Calculated properties

We ran ωB97M-V/SMD//B3LYP-D4 on the aqueous cleavage of the Sn-O bond of Sn(OH)-OSnOH (a cluster model of SnO) by acid hydrolysis with H3O⁺ (3 further explicit waters, etchant at 1 mol/L, hydrolysis) (remark: this method missed its lab check; includes the metal's uptake of water; the metal may hold too few waters; forms with a further bridge, which can be much lower, were left out) and found that its G_rel of the reactant complex (RC) at 25 °C, with the infinitely separated reactants set to zero is -109.7 kJ mol⁻¹ and its Gibbs energy ΔG of the post-reactive complex relative to the reactants at infinite separation (25 °C) is -93.8 kJ mol⁻¹.
We ran ωB97X-D3(BJ) on the product complex of the vapor-phase ligand redistribution SiHCl₃ + In(CH₃)₃ → SiHCl₂CH₃ + In(CH₃)₂Cl (multiplicity: singlet) and found that its length of the Si–Cl bond that is cleaved in the reaction is 3.48 Å, its Si–Cl Mayer BO (bond cleaved in the reaction) is 0.05, its length of the In–C bond that is cleaved in the reaction is 4.72 Å, its In–C Mayer BO (bond cleaved in the reaction) is 0.00, its Si–C distance (bond formed in the reaction) is 1.84 Å and its Mayer bond order of the Si–C bond formed in the reaction is 1.19.
When Si-Si bond cleavage in SiH(SiH₃)₂-SiH₃ (a cluster model of silicon) by OH⁻ in aqueous solution (microsolvated by 6 extra waters, 1 mol/L etchant, associative route) is calculated with LC-ωPBE-D3(BJ)/SMD//B3LYP-D4 (remark: this method missed its lab check), the Gibbs free energy barrier at 25 °C (largest rise from the reactants or any preceding minimum) is 77.3 kJ mol⁻¹ and the log10 of the pseudo-first-order Eyring rate constant per bond in s⁻¹ at 25 °C and 1 mol/L etchant is -0.8.
We ran LC-ωPBE-D3(BJ)/SMD//B3LYP-D4 on acid attack by aqueous H₃O⁺ on the silicon nitride model cluster SiF₃-NHSi(OH)₃ with hydrolysis of its Si–N bond (microsolvated by 3 extra waters, 1 mol/L etchant, associative route) (remark: this method missed its lab check; ωB97M-V's Si-N barriers are far below those from measured etch rates) and found that its Gibbs free energy barrier at 25 °C (largest rise from the reactants or any preceding minimum) is 56.3 kJ mol⁻¹ and its log10 of the pseudo-first-order Eyring rate constant per bond in s⁻¹ at 25 °C and 1 mol/L etchant is 2.9.
We ran r²SCAN on r²SCAN+rVV10 geometries on Si_In-substituted γ-InSe (R3m) at an Si fraction of 2% on the In site, 3.4×10²⁰ cm⁻³ (bulk layered, fixed cell of the undoped crystal (r2SCAN+rVV10), periodic neutral dopants, lower-half site (along z) with 3 Se and 1 In nearest neighbors, 3m site, SOC excluded) (remark: the same calculation in HSE06 missed its lab check; another form is close in energy, and other methods may prefer it) and found that its Moss–Burstein shift from rigid-band filling of the pure host to the same electron concentration is 0.831 eV, its electron optical mass (pristine host, rigid-band model, same carrier concentration) is 0.314 m₀ and its unscreened plasma energy of the undoped host in the rigid-band approximation at the same electron concentration is 1.22 eV.
We ran r²SCAN+rVV10 on the reaction Zr* + 4 F* + 4 Si(CH3)3(OCH3)(g) → Zr vacancy + Zr(OCH3)4(g) + 4 SiF(CH3)3(g) at a top Zr atom (originally bonded to 6 F) on β-ZrF₄ (-111) surface (surface unit cell of 1.80 nm²) (remark: this method missed its lab check on which materials etch) and found that its net reaction energy per atom removed is 2.50 eV.
We ran LAK on r²SCAN geometries on an O atom (bonded to 1 Ga and 3 Zn; 3.39 Å from the defect) at an O vacancy (charge +2; the missing O was bonded to 2 Ga and 2 Zn; nearest metals Ga at 2.1 Å, Zn at 2.2 Å, Zn at 2.5 Å, Ga at 2.6 Å and Ga at 3.4 Å) in In-Ga-Zn oxide (amorphous, 1:2:1 metal atomic ratio) (remark: such values missed their lab check; a learned potential made the glass) and found that its ¹⁷O quadrupole coupling constant (C_Q) is -2.91 MHz.
We ran LAK on r²SCAN geometries on an O atom (bonded to 2 Ga and 1 Zn; 2.69 Å from the defect) at an O vacancy with one H 3.1 Å away (charge -1; as H on metal; the missing O was bonded to 1 In, 2 Ga and 1 Zn; the metals nearest to the vacant site are Zn at 1.6 Å, In at 2.0 Å, Ga at 2.3 Å, In at 3.2 Å and Ga at 3.4 Å) in amorphous InGaZnO4 of low density (5.24 g/cm³) (remark: such values missed their lab check; a learned potential made the glass; it may ionize in a larger cell; metals trap two of the electrons, and in HSE06 such forms are almost never as stable as charge +1) and found that its ¹⁷O quadrupole coupling constant (C_Q) is 4.37 MHz.
We ran DFT-r2SCAN on Ga_P in zinc-blende GaP (space group F-43m, #216) (charge state -2) and found that its Ga Bader charge (one atom, 0.0 Å from the defect center) is -0.09 e, its mean QTAIM charge q(Ga) of 4 atoms 2.3 Å from the centre of the defect is 0.51 e and its mean QTAIM charge q(P) of 11 atoms 3.9 Å from the centre of the defect is -0.80 e.
When gaseous Mg(CF3)2 (name: bis(trifluoromethyl)magnesium) is calculated with G0W0@ωB97X-D3(BJ)//ωB97X-D3(BJ) (remark: not checked against measurements), the vertical ionization energy from occupied level 2 (counted from the HOMO, degenerate levels as one) is 12.0 eV, the vertical ionization energy from occupied level 3 (counted from the HOMO, degenerate levels as one) is 14.8 eV, the vertical ionization energy from occupied level 4 (counted from the HOMO, degenerate levels as one) is 15.3 eV, the vertical ionization energy from occupied level 5 (counted from the HOMO, degenerate levels as one) is 16.4 eV, the vertical ionization energy from occupied level 6 (counted from the HOMO, degenerate levels as one) is 18.7 eV and the vertical ionization energy from occupied level 7 (counted from the HOMO, degenerate levels as one) is 19.4 eV.
We ran HSE06 ΔSCF on r²SCAN geometries on an In atom (with a share of the trapped electrons; neighbours O at 2.14, 2.20 and 2.22 Å; nearest metal Ga at 2.70 Å; 2.21 Å from the defect) at an O vacancy holding one H (charge -1; as H on metal; the missing O was bonded to 1 In and 2 Ga; nearest metals Ga at 1.6 Å, Ga at 2.0 Å, In at 2.2 Å, Ga at 3.3 Å and Ga at 3.3 Å) in amorphous In-Ga oxide (In:Ga = 1:5) (remark: not checked against measurements; a learned potential made the glass; metals trap two of the electrons, and in HSE06 such forms are almost never as stable as charge +1; without the cell's charged background, about 0.2 eV higher per unit of positive charge) and found that its XPS chemical shift ΔE_b of the In 3d level relative to its mean in the defect-free film is -0.43 eV.
We ran DFT-HSE06 on Sc_Hf point defect in suspended monolayer 1T-HfS₂ (remark: a carrier spreads over the cell; such sites, shapes and spins missed their lab check) and found that its μ_spin, net, at charge 0 is 1 μB, its nearest-neighbour Sc–S distance in charge state 0 is 2.58 Å and its Bader charge of Sc for the defect in charge state 0 is 1.91 e.
We ran LAK on r²SCAN geometries on an In atom (with a share of the trapped electrons; neighbours O at 2.12, 2.15, 2.23 and 2.42 Å; nearest metal In at 2.95 Å; 1.82 Å from the defect) at an O vacancy with one H 3.4 Å away (charge -1; as H on metal; the missing O was bonded to 2 In, 1 Ga and 1 Zn; the metals nearest to the vacant site are In at 1.5 Å, In at 1.8 Å, In at 2.6 Å, In at 2.8 Å and Ga at 3.4 Å) in In-Ga-Zn oxide (amorphous, 2:3:1 metal atomic ratio) (remark: such values missed their lab check, which had only other elements; a learned potential made the glass; metals trap two of the electrons, and in HSE06 such forms are almost never as stable as charge +1) and found that its ¹¹⁵In quadrupolar coupling constant C_Q is 238 MHz and its η (EFG) is 0.66.
When interstitial N in wurtzite AlN (space group P63mc) (net spin 2 μB at charge +1 and 1 μB at charge 0) is calculated with HSE06 + one-dimensional multiphonon theory (remark: from an extrapolated curve; other routes probably dominate; such values missed their lab check badly, and real capture can be far faster), the electron capture cross section by direct multiphonon emission at 300 K for the defect in charge state +1 is 1.1e-22 cm², the electron capture cross section by direct multiphonon emission at 150 K for the defect in charge state +1 is 2.9e-23 cm², the electron capture cross section by direct multiphonon emission at 450 K for the defect in charge state +1 is 9.6e-22 cm², the electron capture coefficient C_n at 300 K by direct multiphonon capture, initial charge state +1 is 2.4e-15 cm³/s and the apparent activation energy for thermally activated electron capture, from σ_n(T) near 300 K, capture at charge +1 is 0.10 eV.
When the reaction Si-N + HCl → Si-Cl + H-N of one molecule with one Si-N bond in amorphous Hf2Si2O5N2 (at one 1.78 Å bond picked for a low product and as typical, with the attacked Si bonded to 3 O and 1 N, and the leaving N to 3 Si at angles of 116° and 120° to the bond, before the molecule comes) is calculated with r²SCAN+rVV10 (remark: a learned potential made the glass), the net charge on the attacked Si by Bader partitioning is 3.21 e and the Bader charge of the leaving nitrogen is -2.30 e.
We ran DFT-r2SCAN on W on Hf's site next to interstitial H in HfZrO4 (space group Pc) (net spin 1 μB at charge -2 and 0 μB at charge -3, in a metastable form at charge -2) (remark: the host also self-traps holes; such energies were too low in their lab check) and found that its vertical emission energy for recombination of a valence band hole with the defect in charge state -3 is 3.14 eV.
We ran TASK on r²SCAN geometries on α-Ga2O3 (R-3c) with Ta on 6.25% of the Ga sites (2.6×10²¹ cm⁻³) (periodic array of neutral dopants, at the undoped r2SCAN lattice, no spin-orbit coupling) (remark: not checked against measurements; dopant states pin the Fermi level, so the carrier count is an estimate) and found that its Ta d-band center (minority spin, in the conduction band) relative to the valence band maximum is 7.85 eV, its bottom of the minority-spin Ta d level in the conduction band above the valence band edge is 7.29 eV, its top of the minority-spin Ta d level in the conduction band above the valence band edge is 8.51 eV, its occupancy f of the Ta-d level in the CB (minority spin) is 0.0 % and its Ta-projected weight of the minority-spin Ta d level within the conduction band is 54 %.
When the recoil ejection of F from the surface of hydroxylated monoclinic HfO₂(-111) (2.3 terminal and 2.3 bridging OH per nm²) with OH replaced by F at 3.1 per nm² (F atom 1.11 Å below the topmost atom, with 2 F-Hf bonds to the surface, 8.337 eV recoil along the outward surface normal, 1.31 nm² cell, 0 K, single trajectory) is calculated with r²SCAN molecular dynamics (remark: the fragment may still share charge with the slab where its flight was stopped), the height gained by the fluorine atom after 5.99 fs is 0.54 Å, the height gained by the fluorine atom after 12.68 fs is 1.07 Å, the height gained by the fluorine atom after 19.1 fs is 1.51 Å, the height gained by the fluorine atom after 27.88 fs is 2.04 Å, the height gained by the fluorine atom after 36.88 fs is 2.51 Å and the height gained by the fluorine atom after 47.38 fs is 3.01 Å.
When the reaction TaHCp2(NH)* → TaCp2(NH)* + H* on N-terminated ε-TaN(10-11) is calculated with optB88-vdW//rev-vdW-DF2 (remark: the same calculation in rev-vdW-DF2 missed its lab check), the E_TS − E_IS, with the adsorbed reactant as initial state is 0.14 eV.
When Sr_W in WO₃ (space group P2₁/c, #14) is calculated with r²SCAN with HSE06 band edges (remark: such peaks were too low in GaN), the peak emission energy E_em for electron capture at charge +4 (if radiative) is 1.22 eV.
We ran ωB97M-V//ωB97X-D3(BJ) on the gas-phase abstraction Cu(hfac)(vtms) + CH3 → Cu(Si(CH2)(CH3)2(CHCH2))(hfac) + CH4 (hfac: hexafluoroacetylacetonate, vtms: vinyltrimethylsilane, SiC5H12) (remark: this method missed its lab check on transition metals' reaction enthalpies) and found that its molar reaction enthalpy Δ_rH at T = 298 K is -14.7 kJ mol⁻¹, its Δ_rG(100 °C, 1 bar) is -13.7 kJ mol⁻¹, its Δ_rG(200 °C, 1 bar) is -13.3 kJ mol⁻¹, its Δ_rG(300 °C, 1 bar) is -12.7 kJ mol⁻¹ and its Δ_rG(400 °C, 1 bar) is -12.0 kJ mol⁻¹.
We ran DD-r²SCAN on Sn on Ga's site next to interstitial H in wurtzite GaN (space group P63mc) (net spin 0 μB at charge +2 and 1 μB at charge +1, in a metastable form at charge +2) (remark: one charge is never the lowest (negative U); the pair isn't bound at some charges) and found that its ΔQ (+2/+1) is 4.55 amu^½ Å and its maximum ionic displacement between the +2 and +1 charge states is 0.93 Å.
When polar orthorhombic ZrO₂ (Pca2₁) with N on 3.12% of anion sites, charge-compensated by vacancies on 1.56% of O sites ((111)-oriented film under +2% in-plane biaxial strain, Zr₃₂O₆₁N₂ cell, homogeneous polarization reversal in which the polar layers become spacers and the spacers become polar) is calculated with HSE06 on r²SCAN+rVV10 geometries (remark: not checked against measurements), the ferroelectric switching energy barrier is 34.9 meV per formula unit.
When SiF2(CH3)2 adsorbed on Pt(111) is calculated with r²SCAN+rVV10//rev-vdW-DF2 (remark: the same calculation in rev-vdW-DF2 missed its lab check), the chemisorption or physisorption energy (negative if bound) is -0.54 eV and the reaction energy of formation from gaseous CH₄, SiH₄, HF and H₂ is -3.01 eV.
We ran G0W0@ωB97X-D3(BJ)//ωB97X-D3(BJ) on gaseous Cu(MeCp)2 (name: bis(methylcyclopentadienyl)copper) (remark: not checked against measurements) and found that its vertical ionization energy from occupied level 25 (counted from the HOMO, degenerate levels as one) is 13.3 eV, its vertical ionization energy from occupied level 26 (counted from the HOMO, degenerate levels as one) is 13.8 eV, its vertical ionization energy from occupied level 27 (counted from the HOMO, degenerate levels as one) is 14.2 eV, its vertical ionization energy from occupied level 28 (counted from the HOMO, degenerate levels as one) is 14.5 eV, its vertical ionization energy from occupied level 29 (counted from the HOMO, degenerate levels as one) is 14.7 eV and its vertical ionization energy from occupied level 30 (counted from the HOMO, degenerate levels as one) is 16.5 eV.
We ran r²SCAN on r²SCAN+rVV10 geometries on a surface O atom (bonded to 2 Zr, and to Si of the adsorbate; level with the adsorbate-free surface's top heavy atom) beside intact adsorbed SiH4 on bare monoclinic ZrO2(-111) (coverage 0.75 per nm²) (remark: at best metastable, as a reacted form is lower) and found that its ground-state q_Bader(O) is -1.45 e and its final-state Bader charge of O, including the core-hole charge is -0.88 e.
We ran ωB97M-V/SMD//B3LYP-D4 on the intermediate of Si-Ge bond cleavage by water with H₃PO₄ as assisting agent in the SiGe cluster model SiH(GeH₃)(OH)-GeH₃, aqueous phase (3 further explicit waters, etchant at 1 mol/L, direct path with no adduct; at this point: with the bond broken and a new group on the center) and found that its partial charge on the central Si from IAO population analysis is 1.22 e and its q_IAO(leaving Ge) is -0.34 e.
When O on N's site next to a vacancy of B in BN (space group F-43m) (charge +1, spin 3/2, about C3v symmetry, nucleus: O with 3 B at 1.55 Å, part of the defect, 2.81 Å from the atom with the most spin) is calculated with PBEsol on HSE06 geometries (remark: a state with opposed spins is lower; not HSE06's ground state), the ¹⁷O isotropic hyperfine coupling constant is -3.11 MHz, the anisotropic part b of the ¹⁷O hyperfine interaction (A∥ = a_iso + 2b) is -2.83 MHz, the ¹⁷O quadrupolar coupling constant C_Q is 6.35 MHz and the Voronoi spin population of the atom is 0.055 electrons.
When an interfacial N dangling bond backed by three Ga, with H added, in Si₃N₄ on the polar faces of GaN (1.0 Å from the Si₃N₄/N-face GaN(000-1) interface (interface 2), on the GaN side) is calculated with DFT-HSE06 (remark: one site in one model; the defect moves or rebonds away from this site; its rebonding leaves an atom further out short of a bond; a lower structure may be missing; a form with H as a separate proton is probably lower; not checked against measurements), the energy gained by binding H, relative to interstitial H 4.9 Å into GaN, for E_F at the GaN valence-band edge is -1.34 eV.
When the aqueous cleavage of the Si-O bond of Si(CH3)3-OH (a cluster model of a low-k organosilicate) by water (helped by H3PO4) (3 further explicit waters, etchant at 1 mol/L, associative path) is calculated with B3LYP-D4/C-PCM (remark: this method missed its lab check), the Gibbs free energy increase at 25 °C between the two points that define the ωB97M-V barrier is 79.9 kJ mol⁻¹.
We ran optB88-vdW//rev-vdW-DF2 on H₂(ad) → 2 H(ad) on the hfac-precovered Rh(211) surface, 2.2 hfac per nm² (1.78 nm² cell, hfac: hexafluoroacetylacetonate) (remark: the same calculation in rev-vdW-DF2 missed its lab check on clean surfaces' barriers; the search may have missed a lower arrangement of the layer; any barrier to entering the layer is left out) and found that its TS energy vs. gas-phase reactant is -0.19 eV.
When the ledge along [010] on the (100)-oriented surface of Co (space group Fm-3m, #225) (vicinal model: unreconstructed (401), single-height steps, terrace width = 6.9 Å) is calculated with DFT-PBEsol, the drop in ledge energy per repeat length on geometry optimization is 58 meV, the number of extra broken bonds per step period relative to the terraces (2.94 Å cutoff) is 2, the step-edge repeat length is 3.46 Å and the step height is 1.73 Å.